First-principles data

Ba1 Pt2 (Fd3̄m, no. 227), (100) surface, outermost layer half a layer of Pt, subsurface Ba | r²SCAN | mean of the two principal surface stresses (tension positive): 1.8 N/m